At the r2SCAN level, a Zn atom (bonded to 3 O; to 4 O without the defect; 1.75 Å from the defect) at an O vacancy (charge 0; the missing O was bonded to 2 Ga and 1 Zn; nearest metals Ga at 1.6 Å, Zn at 1.8 Å, Ga at 2.3 Å, Ga at 2.5 Å and Zn at 3.4 Å) in amorphous Ga-Zn oxide (Ga:Zn = 2:1) (remark: not checked against measurements; a learned potential made the glass; with the core hole its sign may differ) shows an initial-state Zn 1s binding-energy shift (relative to its element's mean in the defect-free film) of -0.14 eV and an initial-state Zn 1s binding-energy shift (relative to the same atom without the defect) of 0.45 eV.

At the DD-PBE0 on HSE06 geometries level, an O interstitial adjacent to Hf-site W (O_i–W_Hf) in ordered Hf0.5Zr0.5O2 in Pc, no. 7 (polar orthorhombic phase, Hf and Zr in alternate (001) planes, charge -1, spin 1/2, about C1 symmetry, nucleus: W with 7 O at 1.85 to 2.24 Å, part of the defect and with the most spin) shows a net spin on the atom (in its Voronoi cell) of 0.758 electrons.

According to r2SCAN+rVV10, the band of the bend of NH bonded to two Si (the highest in wavenumber of 3 such; one mode per cell) at the reacting site after the step N-H* + HfI4 → N-HfI3* + HI on NH2/NH-terminated β-Si3N4(0001) (6.0 NH2 nm⁻², 6.0 NH nm⁻²) (in-plane cell area of 1.5 nm²) (remark: such values missed their lab check in r2SCAN+rVV10; the product may have lower forms) has a harmonic wavenumber of 1259 cm-1.

At the HSE06 level, N on O's site next to Zr on Hf's site in monoclinic HfO2 in P21/c (charge +2, spin 1/2, on the O site with 3 Hf at a mean 2.08 Å, about C1 symmetry, nucleus: N with 1 O at 1.38 Å, 1 Zr at 2.15 Å and 1 Hf at 2.24 Å, part of the defect and with the most spin) shows a principal ¹⁴N hyperfine value (smallest in size) of -4.69 MHz, a principal ¹⁴N hyperfine value (middle in size) of -7.40 MHz, a principal ¹⁴N hyperfine value (largest in size) of 114 MHz and a core-polarization part of the isotropic ¹⁴N hyperfine coupling of -40.1 MHz.